Simulation summary

[PBE] SnHfS2Se2, sheet, in-plane uniaxial ε = +3%, ⊥ shortest lattice translation, other dimensions kept constant: average distance from each atom to its closest neighbor = 2.581 angstrom, thickness d from the bottommost to the topmost atom = 3.093 angstrom, smallest first-neighbour distance of sulfur = 2.476 angstrom